First-principles data

gaseous MoMeF2, name: difluoro(methyl)molybdenum | ωB97X-D3(BJ) | Hirshfeld charge of the molybdenum atom: 0.72 e | net Hirshfeld charge on the Me ligand: -0.15 e | Hirshfeld charge on each F atom: -0.29 e | Hirshfeld atomic spin population of molybdenum: 2.76 | CH3 spin population (Hirshfeld): 0.07 | Hirshfeld spin on each F: 0.08
gaseous Mo(CO)4(NH3), name: amminetetracarbonylmolybdenum | ωB97X-D3(BJ) | Hirshfeld charge of the molybdenum atom: 0.28 e | lowest sum of C and O Hirshfeld charges within one carbonyl ligand: -0.18 e | most positive Hirshfeld fragment charge of any coordinated CO: -0.09 e | net charge on the ammine ligand from Hirshfeld population analysis: 0.24 e